Simulation summary

Crystal & Case & Theory & Remark & Result \\
\hline
pristine (101) facet of anatase TiO$_2$ & surface Ti atom (bonded to 5 O, and to C of the adsorbate; 0.7 Å below the adsorbate-free surface's top heavy atom) beside intact adsorbed pyrrole, θ = 0.86 nm⁻² & HSE06 ΔSCF on r2SCAN+rVV10 geometries & less sure, as electrons probably drifted into a level that the hole pulls down; less sure for a transition metal in a compound & core-level Ti 2p3/2 binding-energy shift (relative to the substrate's own line) -0.19 eV \\
pristine TiN(100) & surface Ti atom (bonded to 5 N, and to N of the adsorbate; 0.2 Å above the adsorbate-free surface's top heavy atom) beside the adsorbed product of the step SiMe3(NHSiMe3) → SiMe3* + NHSiMe3*, θ = 0.86 nm⁻² & r2SCAN ΔSCF on r2SCAN+rVV10 geometries & its lab check passed, but had no case like this; the program warned about the relaxation's electronic state; the product may have lower forms & core-level Ti 2p3/2 binding-energy shift (relative to the substrate's own line) 0.59 eV; initial-state part of the Ti 2p3/2 shift (relative to the substrate's own line) 0.58 eV; final-state (screening) part of the Ti 2p3/2 shift (relative to the substrate's own line) 0.01 eV \\
TiSi$_2$(001) (Strukturbericht C54, clean surface) & surface Ti atom (bonded to 8 Si, and to Cl of the adsorbate; 0.1 Å above the adsorbate-free surface's top heavy atom; one of 2 alike) beside reacted SnCl4 (split into Cl2Sn (on Si and Ti) and 2 × Cl (on Ti)), θ = 0.64 nm⁻² & RPBE ΔSCF on r2SCAN+rVV10 geometries & its lab check passed, but had no case like this; the thin slab distorts; the surface is metastable, as it has a lower form; other products may be lower & core-level Ti 2p3/2 binding-energy shift (relative to the substrate's own line) 0.84 eV \\